Calculated properties

According to HSE06 on r2SCAN geometries, an In atom (bonded to 5 O; 3.97 Å from the defect) at an O vacancy (charge 0; the missing O was bonded to 2 In and 2 Zn; nearest metals In at 1.5 Å, Zn at 2.3 Å, In at 2.3 Å, Zn at 3.3 Å and Ga at 3.4 Å) in low-density a-InGaZnO$_4$ model with ρ = 5.24 g·cm⁻³ (remark: such values missed their lab check, which had only other elements; a learned potential made the glass) has a quadrupole coupling C_Q of ¹¹⁵In of -278 MHz.